First-principles data

We ran r²SCAN on Mg$_{15}$Ag intermetallic (#187) and found that its spectral reflectance R(λ) at 450 nm is 91 %, its spectral reflectance R(λ) at 550 nm is 91 %, its spectral reflectance R(λ) at 633 nm is 91 % and its spectral reflectance R(λ) at 650 nm is 91 %.
We ran HSE06 on the strontium hafnium sulfide Sr$_2$HfS$_4$ (#55) and found that its calculated E$_{gap}$ is 2.39 eV.
When VCrSi4 (C2/m) is calculated with r²SCAN, the electronic density of states at the Fermi level N(E$_F$) is 0.40 per eV per atom.
When the rubidium silver nickel fluoride Rb$_3$Ag$_2$NiF$_9$ (#164) is calculated with r2SCAN+U, the bulk modulus B$_0$ is 72 GPa.
We ran r²SCAN on HfVCo intermetallic (#38) and found that its Hf 5d contribution to N(E$_F$) in states per eV per Hf atom is 0.62, its V 3d contribution to N(E$_F$) in states per eV per V atom is 0.83 and its Co 3d contribution to N(E$_F$) in states per eV per Co atom is 0.77.
When BaIn$_6$Sn$_2$ intermetallic (#123) is calculated with r²SCAN, the real part ε$_1$ of the complex permittivity for 633 nm light is -24 and the imaginary permittivity ε″ at 633 nm is 27.
We ran r²SCAN on Hf$_2$Co$_7$ intermetallic (#69) and found that its worst-axis ρ$_{0λ}$ is 19.9 ×10⁻¹⁶ Ω m² and its current spin polarisation P is 37 %.
We ran r2SCAN+U on Sr4Fe3MoO12 (Im-3m) and found that its volume is 12.1 Å³ per atom.
When Hg6Ge2O7 (C2/m) is calculated with HSE06, the calculated E$_{gap}$ is 2.46 eV.
When Ta$_2$Mo$_9$ intermetallic (#12) is calculated with r²SCAN, the Ta 5d contribution to N(E$_F$) in states per eV per Ta atom is 0.33 and the Mo 4d contribution to N(E$_F$) in states per eV per Mo atom is 0.41.
When the lutetium plutonium oxide LuPuO$_4$ (#123) is calculated with r2SCAN+U, the on-site magnetic moment m_Pu is 2.95 μ_B and the on-site magnetic moment m_O is -0.07 μ_B.
When HgZn2O3 (Fdd2) is calculated with r²SCAN, the number of 5d electrons per mercury atom in filled states is 9.9, the occupied Hg 5d band center relative to the Fermi level is -5.48 eV, the number of 3d electrons per zinc atom in filled states is 9.9, the occupied Zn 3d band center relative to the Fermi level is -4.68 eV, the number of 2p electrons per oxygen atom in filled states is 5.3 and the occupied O 2p band center relative to the Fermi level is -2.99 eV.
When SrCo$_3$(P$_2$O$_7$)$_2$ (#14) is calculated with r2SCAN+U, the average QTAIM atomic volume of Sr is 17.2 Å3, the average QTAIM atomic volume of Co is 9.4 Å3, the average QTAIM atomic volume of P is 2.8 Å3 and the average QTAIM atomic volume of O is 14.2 Å3.
When K4H3F (Pm-3m) is calculated with r²SCAN, the volume is 21.2 Å³ per atom.
When TiCu2 (I4/mmm) is calculated with r²SCAN, the C$_{abs}$/V of a small sphere in water (400–700 nm) is 14 μm²/μm³ and the C$_{abs}$/V of a small sphere in water (700–1350 nm) is 4.3 μm²/μm³.
We ran r²SCAN on La2Y2In (R-3m) and found that its spectral reflectance R(λ) at 450 nm is 64 %, its spectral reflectance R(λ) at 550 nm is 64 %, its spectral reflectance R(λ) at 633 nm is 64 % and its spectral reflectance R(λ) at 650 nm is 63 %.
When Sr$_3$Au$_8$Sn$_3$ intermetallic (#58) is calculated with r²SCAN, the spectral reflectance R(λ) at 450 nm is 54 %, the spectral reflectance R(λ) at 550 nm is 60 %, the spectral reflectance R(λ) at 633 nm is 61 % and the spectral reflectance R(λ) at 650 nm is 62 %.
We ran r2SCAN+rVV10 on the sodium holmium selenide NaHoSe$_2$ (#166) and found that its heat of formation is -1.99 eV/atom.
When NaClO3 (P213) is calculated with r²SCAN, the E$_g$ (r2SCAN, no SOC) is 6.23 eV.
We ran r2SCAN+U on Co$_2$OF$_3$ (#63) and found that its average QTAIM atomic volume of Co is 8.5 Å3, its average QTAIM atomic volume of O is 12.8 Å3 and its average QTAIM atomic volume of F is 12.2 Å3.
We ran r²SCAN on Ca$_4$MgSi$_2$N$_6$ (#70) and found that its E$_g$ (r2SCAN, no SOC) is 3.05 eV.
We ran r2SCAN+rVV10 on Ag$_2$TeSe (#8) and found that its mean Bader charge on silver atoms is 0.22 e, its mean Bader charge on tellurium atoms is 0.02 e and its mean Bader charge on selenium atoms is -0.46 e.
When the calcium copper fluoride Ca$_2$CuF$_6$ (#64) is calculated with r²SCAN, the conduction-band density-of-states effective mass is 30 m₀, the N$_C$ (300 K) is 4.1e+21 per cm³, the energy of the next same-spin conduction band above the lowest conduction band is 0.00 eV, the exchange splitting between the conduction band minima of the two spin channels is 3.17 eV, the hole effective mass m$_h$* is 39 m₀ and the m$_h$* (DOS) is 13 m₀.
We ran r2SCAN+rVV10 on CuSe$_4$S$_2$Br$_2$ (#2) and found that its unsigned quadrupole coupling constant (QCC) of S is 45.8 MHz, its highest zero-field quadrupole resonance frequency of the S nuclei is 23.5 MHz, its electric field gradient (EFG) V$_{zz}$ at bromine nuclei is 25.3 ×10²¹ V/m², its bromine electric field gradient (EFG) asymmetry parameter is 0.11, its unsigned quadrupole coupling constant (QCC) of Br is 189 MHz and its highest zero-field quadrupole resonance frequency of the Br nuclei is 94.6 MHz.